| crystal | symmetry | case | method | remark | formation energy [eV] |
|---|---|---|---|---|---|
| MgSc<sub>2</sub>CSb | P4/mmm, tetragonal | neutral antisite Mg on the Sc sublattice, 30-atom supercell, elemental reference states | PBEsol | - | 0.96 |
| ordered In<sub>0.875</sub>Al<sub>0.125</sub>As<sub>0.625</sub>Sb<sub>0.375</sub> | Pm, monoclinic | neutral vacancy on the In sublattice (site 7 of 7), 32-atom supercell, elemental reference states | PBEsol | - | 2.28 |
| hexagonal Nb₄InSiC₂ | P6̄m2 | Nbᵢ×, 32-atom cell, from the pure elements | optB88-vdW | doubtful: it includes the strain energy of another functional's geometry | 2.20 |
| ordered Sn<sub>0.125</sub>Ge<sub>0.25</sub>Si<sub>0.625</sub> | Pmm2, orthorhombic | neutral vacancy on the Si sublattice (next to 2 Ge and 2 Si), 32-atom supercell, elemental reference states | HSE06 | doubtful: it includes the strain energy of another functional's geometry | 3.54 |
| Ca4MgSe5 | R-3m | neutral Se vacancy (site 2 of 3), 40-atom cell, from the pure elements | r²SCAN | - | 5.14 |
| Pt-Pd-Cu compound Pt<sub>2</sub>Pd<sub>3</sub>Cu | P4/mmm, tetragonal | neutral vacancy on the Pt sublattice, 54-atom supercell, elemental reference states | HSE06 | doubtful: it includes the strain energy of another functional's geometry | 1.30 |
| Ti-Ga compound Ti<sub>2</sub>Ga | I4/mmm, tetragonal | neutral vacancy on the Ga sublattice, 27-atom supercell, Ga-rich conditions | r2SCAN+SOC | - | 1.98 |
| Sc-Ru-Bi compound Sc<sub>6</sub>RuBi<sub>2</sub> | P-62m, hexagonal | neutral vacancy on the Bi sublattice, 27-atom supercell, elemental reference states | r2SCAN+SOC | doubtful: it includes the strain energy of another functional's geometry | 3.33 |
| SrCa3Au4 | P4/mmm | neutral Ca-on-Au antisite, 32-atom cell, from the pure elements | HSE06 | doubtful: it includes the strain energy of another functional's geometry | 2.18 |
| ZrTi5C6 | C2/m | neutral Ti vacancy (site 2 of 3), 36-atom cell, from the pure elements | r²SCAN | - | 9.14 |
| MnFeGa | I4mm | neutral Mn-on-Ga antisite, 27-atom cell, from the pure elements | r²SCAN | doubtful: it includes the strain energy of another functional's geometry | 0.00 |
| bismuth indium nickel oxide BiInNi<sub>2</sub>O<sub>6</sub> | R3, rhombohedral | neutral vacancy on the O sublattice (next to 2 Ni), 40-atom supercell, elemental reference states | r²SCAN | doubtful: the cells may be in different spin or electronic states, so their differences needn't come from the stated change | -1.12 |
| magnesium lead tin sulfide MgPbSnS<sub>3</sub> | P3m1, trigonal | neutral antisite Pb on the Sn sublattice, 24-atom supercell, elemental reference states | PBEsol | - | -0.20 |
| hafnium tantalum carbide HfTa<sub>3</sub>C<sub>2</sub> | P6<sub>3</sub>/mmc, hexagonal | neutral interstitial O, 48-atom supercell, elemental reference states | SevenNet-l3i5 (machine-learned potential) | - | -3.78 |
| Ti<sub>4</sub>C<sub>3</sub>O | R-3m, rhombohedral | neutral vacancy on the Ti sublattice (next to 6 C), 32-atom supercell, elemental reference states | MACE-MPA-0 (machine-learned potential) | - | 7.03 |
| Sr-Au-Ga compound Sr<sub>2</sub>Au<sub>3</sub>Ga<sub>6</sub> | P31m, trigonal | neutral vacancy on the Ga sublattice (4-fold site), 33-atom supercell, elemental reference states | MACE-MPA-0 (machine-learned potential) | - | 0.94 |
| Sn<sub>2</sub>Pt<sub>3</sub>S<sub>3</sub>Se<sub>7</sub> | P3m1, trigonal | neutral native Pt interstitial, 45-atom supercell, elemental reference states | PET-MAD-S 1.6 (machine-learned potential) | doubtful: it includes the strain energy of another functional's geometry | 1.19 |
| KAg<sub>2</sub>SbSe<sub>4</sub> | I-42m, tetragonal | neutral vacancy on the K sublattice, 32-atom supercell, elemental reference states | PBEsol | - | 2.98 |
| calcium yttrium nickel arsenide CaYNi<sub>2</sub>As<sub>2</sub> | P6<sub>3</sub>/mmc, hexagonal | neutral vacancy on the Y sublattice, 36-atom supercell, elemental reference states | r2SCAN+rVV10 | - | 5.11 |
| chromium cobalt boride Cr<sub>2</sub>CoB<sub>2</sub> | P4/mbm, tetragonal | neutral vacancy on the Co sublattice, 40-atom supercell, elemental reference states | MACE-MPA-0 (machine-learned potential) | - | 2.10 |
| SrAu3Sn2 | P-1 | neutral Au vacancy (12-fold site), 24-atom cell, from the pure elements | r²SCAN | - | 0.26 |
| yttrium iron palladium silicide YFePdSi<sub>2</sub> | I-4m2, tetragonal | neutral vacancy on the Pd sublattice, 25-atom supercell, elemental reference states | MACE-MPA-0 (machine-learned potential) | - | 1.86 |
| MnPt3O6 | Cmmm | neutral O interstitial, 30-atom cell, from the pure elements | r²SCAN | not the ground state | 2.54 |
| ordered In<sub>0.5</sub>Ga<sub>0.5</sub>Se<sub>0.125</sub>Te<sub>0.875</sub> | Pm, monoclinic | neutral vacancy on the Ga sublattice (site 1 of 4), 32-atom supercell, elemental reference states | r2SCAN+rVV10 | doubtful: it includes the strain energy of another functional's geometry | 1.83 |
| In<sub>3</sub>Al<sub>3</sub>As<sub>4</sub>Sb<sub>2</sub> | Cm, monoclinic | neutral antisite Sb on the In sublattice (next to 3 As and 1 Sb), 36-atom supercell, elemental reference states | vdW-DF3-opt1 | doubtful: it includes the strain energy of another functional's geometry | 1.45 |
| Li<sub>2</sub>PdTeO<sub>6</sub> | R3, rhombohedral | neutral native Pd interstitial, 40-atom supercell, elemental reference states | HSE06 | - | 3.89 |
| lanthanum rhodium phosphide La<sub>3</sub>Rh<sub>9</sub>P<sub>2</sub> | P-3m1, trigonal | neutral antisite Rh on the P sublattice, 28-atom supercell, elemental reference states | r2SCAN+SOC | doubtful: it includes the strain energy of another functional's geometry | 4.97 |
| yttrium indium oxide Y<sub>4</sub>In<sub>2</sub>O | I4/mmm, tetragonal | neutral vacancy on the O sublattice, 35-atom supercell, elemental reference states | SevenNet-l3i5 (machine-learned potential) | - | 5.98 |
| RhPtGa4 | P4/mmm | neutral Rh vacancy, 48-atom cell, from the pure elements | PBEsol | doubtful | 1.45 |
| indium gallium aluminum phosphide In<sub>3</sub>GaAl<sub>2</sub>P<sub>6</sub> | Pm, monoclinic | neutral vacancy on the Al sublattice (site 2 of 2), 24-atom supercell, elemental reference states | r²SCAN | - | 5.30 |
| Ge5Si5C2 | P1 | neutral Ge vacancy (site 2 of 5), 48-atom cell, from the pure elements | PET-OMAD-S (machine-learned potential) | - | 1.09 |
| Hf-Pd-Al compound HfPd<sub>14</sub>Al | P4/mmm, tetragonal | neutral vacancy on the Pd sublattice (site 2 of 5), 32-atom supercell, elemental reference states | PET-OMAD-S (machine-learned potential) | - | 1.19 |